CuGe2SeTe2 in Imm2 by PET-OMat-S (machine-learned potential) => softest optical mode frequency at q = 0 (negative if unstable) 43.26 cm^-1
Ba2LaSbO6 in R-3, -1.5% biaxial strain in the (0001) plane, other dimensions held by PET-OMat-S (machine-learned potential) => strain energy E_s 6.638 meV/atom, average in-plane stress (tensile positive) -4.453 GPa
Ca3Ag2In in P4/mmm by r²SCAN (remark: doubtful) => polycrystalline transverse sound velocity 2.115 km s⁻¹, Θ_D (elastic) 236.3 K
WAs in Pnma by HSE12 => computed energy gap 0.00 eV
CrS in P63/mmc, +2.4% biaxial strain in the (0001) plane by WC => N(E) within ~0.2 eV of E_F 0.739 states/eV per atom, mean Fermi velocity ⟨v_F⟩ 3.054 10⁵ m/s, largest on-site spin moment 2.453 μ_B [expt.: unstrained CrS (monoclinic, C2/c): ordered moment 3.4 μB (for Cr, neutron diffraction)]
Cu3Au-type PtNi3, spins alternating (111) planes by vdW-DF-cx (remark: doubtful: it includes the strain energy of another functional's geometry) => total energy relative to the FM-initialised calculation 25.05 meV per Ni atom
C6H9GaF3NO in P21/c by RS-DDH => computed lowest direct bandgap 6.587 eV
FePdP in P4/nmm by rVV10 (remark: without LO-TO splitting) => maximum zone-center phonon frequency (no LO-TO splitting) 407 cm^-1
K2MnCl4Br2 in I4/mmm by GW (G0W0@r2SCAN) => computed energy gap 2.72 eV
IrTaO4 in P2/c by r²SCAN => E_form -2.03 eV atom⁻¹
Sc3AsSeS in Imm2, -1.5% biaxial strain in the (001) plane by PBEsol => computed energy gap 0.00 eV
In2GaBAs4 in I-42m by r2SCAN+SOC => E_form -0.19 eV atom⁻¹